At the DFT-LDA level, the Zn2AgY3 (101) surface (space group P4/mmm) (10.1 Å thick) (remark: doubtful: it includes the strain energy of another functional's geometry) shows a surface energy of 1.64 J/m2.
According to HSE, the (110) surface of NbW2Mo (space group Fm-3m) (11.2 Å film) (remark: doubtful: it includes the strain energy of another functional's geometry) has a surface energy of 3.37 J/m2.
At the HSEsol level, the AlGa2Ir3 (110) surface (space group P4/mmm) (8.5 Å thick) (remark: doubtful: it includes the strain energy of another functional's geometry) shows a surface energy of 1.88 J/m2.
At the SevenNet-0 (machine-learned potential) level, the AlIr3V2 (110) surface (space group P4/mmm) (3.9 Å thick) shows a surface energy of 1.74 J/m2.